Calculations on V_Cd^{×} (site 1 of 4) in trigonal Cd2ZnS2Te [P3m1] (36-atom simulation cell, with respect to the elemental phases) with OFR2 (remark: doubtful: it includes the strain energy of another functional's geometry) yield a formation energy of 3.62 eV.

With TM, we obtain for V_Y^{×} (site 1 of 4) in monoclinic Y6ScAlN8 [P2/m] (32-atom simulation cell, with respect to the elemental phases) (remark: doubtful: it includes the strain energy of another functional's geometry) a formation energy of 9.00 eV.